Simulation summary

When the third transition state in the aqueous oxidation of the Ge-Sn bond of GeF3-SnH3 (a cluster model of GeSn) by HO2⁻ (3 further explicit waters, etchant at 1 mol/L, multistep oxidation; at this point: Ge-O breaks) is calculated with B3LYP-D4/C-PCM, the Ge-Sn bond distance (bond to the leaving group) is 2.638 Å and the imag. freq. (abs. value) is 49 1/cm. We ran B3LYP-D4/C-PCM on intermediate 2 for H2O2 oxidation of the Ge-Sn bond of GeF3-SnH3 (GeSn cluster model) in aqueous solution (3 further explicit waters, etchant at 1 mol/L, multistep oxidation; at this point: with the bond broken and nothing in its place) and found that its Ge-Sn bond distance (bond to the leaving group) is 5.698 Å.